DFT results

Formula; Space group; Case; Method; Surface formation energy [J/m2]
LaScIr; P4/nmm; (100) surface; r2SCAN+rVV10; 1.23
Nb3N2(11-20) surface; R-3c, #167; -; r2SCAN; 2.69
Ni3B(011) surface; Pnma, #62; no spin; LDA; 2.82
In2GeS(110) surface; I-42d, #122; -; r2SCAN+rVV10; 0.62
CsPt4Ge4(310) surface; I4/m, #87; -; r2SCAN; 0.71
CaNb3O6(100) surface; Immm, #71; -; r2SCAN; 0.83
Zr3ZnO; Cmcm; (010) surface; r2SCAN; 1.60
CeNiAl; P-62m; (10-10) surface, no spin; r2SCAN; 1.54